DFT results

| Compound | Space group | System | Theory | Remark | Result |
|---|---|---|---|---|---|
| AuAgSb | F-43m | (110) surface, 18.2 Å film | optB88-vdW | doubtful: it includes the strain energy of another functional's geometry | surface energy γ 0.68 J m-2 |
| Zr2SSe2Te | Cm | sheet, 2 layers | r²SCAN | doubtful | electron affinity χ 5.15 eV |
| As3Nb8P5 | Pmm2, #25 | - | HSE | - | formation energy from the elements -1.06 eV/atom |
| C2HfNTi2 | I4mm, #107 | neutral H at an interstitial site (H_i), 30-atom supercell | r²SCAN | - | max. displacement of host atoms 0.120 angstrom |
| CrH6Rb3 | Fm-3m, #225 | - | MS0 | - | maximum atom-resolved spin moment 2.892 μ_B |
| CrCoPt2 | I4/mmm | - | SevenNet-0 (machine-learned potential) | not the ground state | formation energy from the elements -0.19 eV/atom |
| Ba2InTe4 | P21/m, #11 | (001) facet, slab thickness = 9.3 Å | HSE | - | calculated Eg 0.00 eV |
| B4CaNb | - | thin (11-20)-oriented layer, around 8 Å in thickness | TASK | - | density of states within about 0.2 eV of the Fermi energy 0.317 states/eV per atom |
| CuInPd2 | P3m1, #156 | (11-20) facet, slab thickness = 4.4 Å | r²SCAN | - | calculated Eg 0.00 eV |
| WMoVSe6 | Cm | - | DFT-LDA | - | net magnetization 0.00 μ_B/atom |
| CHf2N | Pmm2, #25 | S-on-N substitution (S_N) (site 3 of 4), 1-in-8 replacement | GGA-PBEsol | - | density of states within about 0.4 eV of the Fermi energy 0.213 states/eV per atom |
| CuKS | Pnma, #62 | I-on-S substitution (I_S), 1-in-8 replacement | r²SCAN | - | substitution energy E_sub 1.94 eV |
| HgZn3Se3Te | P3m1 | Bi substituting for Te, 1 in 4 | r²SCAN | - | cell parameter a 4.111 angstrom; c 14.02 angstrom; ⟨d⟩ from the doped site to its 4 NNs 2.767 angstrom; relative change in volume per atom -0.193 % |
| Al6CaPt4 | P-6m2, #187 | neutral Al-on-Ca antisite defect (Al_Ca), 66-atom supercell | HSE | - | density of states within about 0.4 eV of the Fermi energy 0.302 states/eV per atom |
| FeCoPt2 | Cm | (010) surface, 4.0 Å film | HSE | - | calculated Eg 0.00 eV |
| Ti4In | Immm | (010) surface, 7.8 Å film | DFT-LDA | - | electron work function 3.37 eV |